DFT results

[r2SCAN+rVV10] Na (110)/B-terminated aluminium diboride-structured TiB2 (0001) interface: work of separation = 2.38 J/m², work of adhesion (at most twice the metal's surface energy) = 0.53 J/m², contact angle = 0 degrees, spacing = 2.07 Å
[r2SCAN+rVV10] CaSnO3 (010) (Pnma) on a Mg2SiO4 (101) (Pnma) substrate: work of separation = 2.70 J/m², shortest distance across = 2.00 Å, interface dipole = 0.95 eV